{"compound": "LaKSiSe4", "space_group": "P2_1", "system": "neutral potassium vacancy (V_K), 28-atom host supercell", "method": "DFT (r2SCAN)", "mean outward displacement of first-shell atoms from the defect site [Å]": 0.008, "maximum change in position of a host atom [Å]": 0.136}
{"compound": "intermetallic V5Sn", "space_group": "Cmmm", "method": "OFR2", "DOS near E_F (about ±0.2 eV) [states/eV per atom]": 0.905}
{"compound": "MnS", "space_group": "Cmc21", "system": "N substituting for S, 1 in 16", "method": "optPBE-vdW", "remark": "doubtful: it includes the strain energy of another functional's geometry", "substitutional energy [eV]": 3.5}
{"compound": "CdAg2SiS4", "space_group": "I-42m", "method": "DFT (LDA)", "remark": "doubtful: it includes the strain energy of another functional's geometry", "formation energy from the elements [eV per atom]": -0.5}